DFT results

| Formula | Space group | Theory | Remark | Energy of mixing from SnS and SnTe in the Pnma structure [meV/atom] |
|---|---|---|---|---|
| monoclinic ordered SnTe0.625S0.375 | Cm | DFT (LDA) | doubtful: it includes the strain energy of another functional's geometry | 32.30 |